First-principles data

Formula & Symmetry & Method & Remark & Result \\
\hline
Y2HgMn4Te4O24 & P1 & r²SCAN+U & the magnetic order is undecided & maximum local magnetic moment 2.58 μ_B; saturation magnetization 0.00 T; energy of the lowest non-ferromagnetic order relative to the ferromagnetic state -1 meV per magnetic atom \\
Sc6Nb3C8 & P-31m & r2SCAN meta-GGA & - & maximum local magnetic moment 0.03 μ_B; saturation magnetization 0.05 T; modulus of the electron spin polarization P(E$_F$) 17 % \\
tetragonal Mg$_6$O$_8$V & I4/mmm & r²SCAN+U & - & maximum local magnetic moment 0.78 μ_B; saturation magnetization 0.00 T; energy of the lowest non-ferromagnetic order relative to the ferromagnetic state -1 meV per magnetic atom \\
cubic Co$_7$Pt$_{24}$Si & Pm$\bar{3}$m & r2SCAN meta-GGA & - & maximum local magnetic moment 2.30 μ_B; saturation magnetization 0.54 T; modulus of the electron spin polarization P(E$_F$) 4 %; energy of the lowest non-ferromagnetic order relative to the ferromagnetic state 8 meV per magnetic atom \\
Mg15ZrTi16O48 & R3 & r2SCAN meta-GGA & the magnetic order is undecided & maximum local magnetic moment 0.18 μ_B; saturation magnetization 0.03 T; modulus of the electron spin polarization P(E$_F$) 98 %; energy of the lowest non-ferromagnetic order relative to the ferromagnetic state 2.1 meV per magnetic atom \\
tetragonal GaNi$_5$Rh$_2$ & P4/mmm & r2SCAN meta-GGA & - & maximum local magnetic moment 1.06 μ_B; saturation magnetization 0.63 T; modulus of the electron spin polarization P(E$_F$) 61 %; energy of the lowest non-ferromagnetic order relative to the ferromagnetic state 11 meV per magnetic atom \\
monoclinic Ca$_2$Ir$_3$Ni$_3$Sr & C2 & r2SCAN meta-GGA & the magnetic order is undecided & maximum local magnetic moment 0.19 μ_B; saturation magnetization 0.05 T; modulus of the electron spin polarization P(E$_F$) 6 %; energy of the lowest non-ferromagnetic order relative to the ferromagnetic state 1.4 meV per magnetic atom \\
Ni3Pd2 & R-3m & r2SCAN meta-GGA & the magnetic order is undecided & maximum local magnetic moment 1.00 μ_B; saturation magnetization 0.58 T; modulus of the electron spin polarization P(E$_F$) 63 %; energy of the lowest non-ferromagnetic order relative to the ferromagnetic state 2 meV per magnetic atom \\